At the r2SCAN+SOC level, F substituting for C (next to 3 Hf and 3 Zr) in Hf2Zr3C2N3 (space group R3m) (1 in 8) (remark: doubtful: it includes the strain energy of another functional's geometry) shows a substitution energy of -1.59 eV.
At the r2SCAN+D3(BJ) level, the (1 1 1) surface plane of sodium (space group Im-3m) (d_slab = 4.8 Å) (remark: doubtful: the k-mesh, or the interpolation on it, may be too coarse) shows an electron work function of 2.71 eV. As measured, Na (Im-3m) has a work function of 2.75 eV (very pure sample).
At the r²SCAN level, ordered ZrTe0.25Se0.75 (space group Pmm2) shows a ΔHf of -1.31 eV/atom.
At the DFT-LDA level, the (010) surface of Ga2AlBAs4 (space group Cm) (7.7 Å film) shows an ionisation energy of 5.16 eV.
At the HSE level, the (0 1 0) surface plane of MgSnO2 (space group Ama2) (d_slab = 9.3 Å) shows a surface formation energy of 0.81 J m-2.
At the r²SCAN level, a neutral indium antisite on the silver site in Au2AgIn2Sn (space group P-4m2) (24-atom supercell, referenced to the pure elements) (remark: doubtful) shows a formation enthalpy of -0.89 eV.
At the HSE level, substitutional tellurium on the selenium site in a sheet of Th2S2SeH2 (1 in every 4 substituted) shows a calculated largest gap near EF of 3.717 eV and a calculated HOMO-LUMO gap of 3.717 eV.
At the HSEsol level, Ba8Pt3S (space group R-3m) shows a bulk modulus B of 16 GPa.
According to MS0, the (110) surface of Rh5Pt (space group P4/mmm) (3.8 Å film) has an average DOS within approximately ±0.2 eV of the Fermi level of 2.026 states/eV per atom.
At the AM05 level, substitutional manganese on the tungsten site in hexagonal tungsten carbide (space group P-6m2) (1 in every 18 substituted) (remark: doubtful: it includes the strain energy of another functional's geometry) shows a substitution energy of 1.06 eV.
At the HSE12s level, the (10-11) surface plane of Nb10Ge7 (space group P-31m) (d_slab = 8.4 Å) (remark: doubtful: it includes the strain energy of another functional's geometry) shows a surface formation energy of 2.01 J m-2.
At the r2SCAN+rVV10 level, the (1 1 0) surface plane of Mg2AuSn (space group P4/mmm) (d_slab = 11.5 Å) shows an electron work function of 4.08 eV.